Calculated properties

Sc2TlC [P63/mmc]
functional: r2SCAN
theoretical density: 6.82 g/cm^3
formation energy with respect to competing phases: -2 meV per atom
E<sub>coh</sub>: 5.07 eV atom⁻¹
DOS(E<sub>F</sub>): 0.25 per eV per atom

ordered Ge<sub>0.5</sub>Si<sub>0.5</sub>As [R3m]
functional: r2SCAN+rVV10
theoretical density: 4.44 g/cm^3
E<sub>coh</sub>: 3.80 eV atom⁻¹

K<sub>2</sub>SrBeI<sub>4</sub>Br<sub>2</sub> [Cmc2<sub>1</sub>]
functional: r2SCAN
theoretical density: 3.44 g/cm^3
formation energy with respect to competing phases: 28 meV per atom
E<sub>coh</sub>: 3.10 eV atom⁻¹

VCoSb [F-43m]
functional: r2SCAN
theoretical density: 7.84 g/cm^3
formation energy with respect to competing phases: 53 meV per atom
E<sub>coh</sub>: 4.16 eV atom⁻¹
DOS(E<sub>F</sub>): 0.96 per eV per atom

SrIn<sub>2</sub>Se<sub>2</sub>S<sub>2</sub> [F222]
functional: r2SCAN+rVV10
theoretical density: 4.68 g/cm^3
formation energy with respect to competing phases: 60 meV per atom
E<sub>coh</sub>: 3.88 eV atom⁻¹

Sr<sub>2</sub>Te<sub>5</sub>Cl<sub>2</sub> [P-4m2]
functional: rev-vdW-DF2
theoretical density: 5.04 g/cm^3
formation energy with respect to competing phases: 193 meV per atom
DOS(E<sub>F</sub>): 0.33 per eV per atom

MnBeB<sub>3</sub> [P2<sub>1</sub>/m]
functional: r2SCAN
theoretical density: 4.22 g/cm^3
E<sub>coh</sub>: 5.25 eV atom⁻¹
DOS(E<sub>F</sub>): 0.114 per eV per atom

TiV2O7 [Pna21]
functional: r2SCAN+U
theoretical density: 2.81 g/cm^3
formation energy with respect to competing phases: 35 meV per atom

MgCu<sub>6</sub>Zn<sub>5</sub> [P-3m1]
functional: r2SCAN
theoretical density: 7.92 g/cm^3
formation energy with respect to competing phases: 28 meV per atom
E<sub>coh</sub>: 2.80 eV atom⁻¹
DOS(E<sub>F</sub>): 0.24 per eV per atom

1T-TaS<sub>2</sub> [P-3m1]
functional: rev-vdW-DF2
theoretical density: 7.08 g/cm^3
formation energy with respect to competing phases: 20 meV per atom
DOS(E<sub>F</sub>): 0.50 per eV per atom
experiment: density 7.1 g/cm³ (1s, pycnometry)

FeAsS [P21/c]
functional: r2SCAN+rVV10
theoretical density: 6.39 g/cm^3
formation energy with respect to competing phases: -36 meV per atom
E<sub>coh</sub>: 4.09 eV atom⁻¹
experiment: density 6.1 g/cm³ (arsenopyrite, specific gravity)

ordered CaTe<sub>0.5</sub>Se<sub>0.5</sub> [R-3m]
functional: r2SCAN+rVV10
theoretical density: 4.14 g/cm^3
formation energy with respect to competing phases: 21 meV per atom
E<sub>coh</sub>: 4.51 eV atom⁻¹

PbSe<sub>2</sub> [I4/mcm]
functional: r2SCAN+rVV10
theoretical density: 7.56 g/cm^3
E<sub>coh</sub>: 3.25 eV atom⁻¹

Co<sub>2</sub>OsGe<sub>4</sub> [I4<sub>1</sub>22]
functional: r2SCAN
theoretical density: 9.56 g/cm^3
E<sub>coh</sub>: 4.75 eV atom⁻¹
DOS(E<sub>F</sub>): 0.026 per eV per atom

ordered HfSe<sub>0.25</sub>S<sub>0.75</sub> [P-6m2]
functional: r2SCAN
theoretical density: 10.44 g/cm^3
formation energy with respect to competing phases: 11 meV per atom
E<sub>coh</sub>: 6.19 eV atom⁻¹
DOS(E<sub>F</sub>): 0.06 per eV per atom

WBO<sub>4</sub> [I4<sub>1</sub>/a]
functional: r2SCAN+U
theoretical density: 9.02 g/cm^3
formation energy with respect to competing phases: 209 meV per atom

BaPd [Fm-3m]
functional: r2SCAN
theoretical density: 6.02 g/cm^3
E<sub>coh</sub>: 3.53 eV atom⁻¹
DOS(E<sub>F</sub>): 0.024 per eV per atom

ScCu<sub>3</sub>Al<sub>2</sub> [P-3m1]
functional: r2SCAN
theoretical density: 5.56 g/cm^3
formation energy with respect to competing phases: 80 meV per atom
E<sub>coh</sub>: 4.14 eV atom⁻¹
DOS(E<sub>F</sub>): 0.38 per eV per atom

HfN [P6<sub>3</sub>/mmc]
functional: r2SCAN
theoretical density: 13.75 g/cm^3
E<sub>coh</sub>: 7.49 eV atom⁻¹
DOS(E<sub>F</sub>): 0.099 per eV per atom
experiment: HfN (cubic, Fm-3m): density 13.9 g/cm³, cohesive energy 7.57 eV per atom (atomization energy from thermochemical data at 298 K)

Ir<sub>4</sub>Si [Cmmm]
functional: r2SCAN
theoretical density: 18.12 g/cm^3
formation energy with respect to competing phases: 212 meV per atom
E<sub>coh</sub>: 6.76 eV atom⁻¹
DOS(E<sub>F</sub>): 0.89 per eV per atom

La<sub>2</sub>(SeO<sub>3</sub>)<sub>3</sub> [Cc]
functional: r2SCAN
theoretical density: 5.08 g/cm^3
formation energy with respect to competing phases: 5 meV per atom
E<sub>coh</sub>: 4.97 eV atom⁻¹

BeB<sub>2</sub> [Cmcm]
functional: r2SCAN
theoretical density: 2.21 g/cm^3
formation energy with respect to competing phases: -37 meV per atom
E<sub>coh</sub>: 5.50 eV atom⁻¹
DOS(E<sub>F</sub>): 0.08 per eV per atom
experiment: BeB2 (hexagonal, P6/mmm): density 2.42 g/cm³ (theoretical density)

InSi2P [Pca21]
functional: r2SCAN+rVV10
theoretical density: 3.73 g/cm^3
formation energy with respect to competing phases: 43 meV per atom
E<sub>coh</sub>: 4.09 eV atom⁻¹

Li2NiIr2Zn [Cm]
functional: r2SCAN
theoretical density: 11.22 g/cm^3
E<sub>coh</sub>: 4.13 eV atom⁻¹
DOS(E<sub>F</sub>): 0.566 per eV per atom